At the HSE06 ΔSCF on r²SCAN+rVV10 geometries level, a C atom (in C4H12N, which has no bond to the surface; bonded to 2 H, N and C; one of 2 alike) of reacted HNEt2 (turned into C4H12N (with H from the slab, with no bond to the surface)) on a-SiO2 functionalized with OH at 4.1 groups/nm² (adsorbed at a surface density of 0.69 × 10¹⁴ per cm²) (remark: its lab check passed, but had no case like this; one small patch, and a learned potential made the glass; the surface is metastable, as it has a lower form; other products may be lower) shows a core-level C 1s binding energy (from the vacuum level of the adsorbate-free surface, calibrated to one measured line) of 292.29 eV.